compound  space group  method  result
tetragonal BeGeB2N4  I-4, #82  TASK  excess of the minimum direct energy gap over E_g (DFT, TASK functional) 0.00 eV
cubic YMn26Co27  Pm-3m, #221  r2SCAN meta-GGA  V/N 11.7 Å^3/atom